Computed values

1. 4H-silicon carbide, Na_{C} defect, on the 2b site with 4 Si neighbours at a mean 1.88 Å: r2SCAN (remark: the spin is unsure; this charge state isn't settled) m_loc(Na), q = +2, PAW-sphere projection 0.01 Bohr magnetons